With RS-DDH, we obtain for P replacing O (PO) (site 3 of 4) in hexagonal YGaO3 (P63cm) (site fraction 1/18) a theoretical largest gap near EF of 2.310 eV, a theoretical HOMO-LUMO gap of 2.310 eV, a total magnetic moment per cell of 1 Bohr magnetons and a maximum local spin moment of 0.305 Bohr magnetons.